Within r²SCAN, Fe1 S6 Ti3 (space group R$\bar{3}$, no. 148) is found to have a m(Fe) of 3.30 μ_B and a m(S) of 0.06 μ_B.